First-principles data

[r²SCAN] CoRh6Ir (P4/mmm): heat of formation = 0.00 eV per atom
[r2SCAN+U+rVV10] Tl2WOCl5 (I4mm): heat of formation = -1.29 eV per atom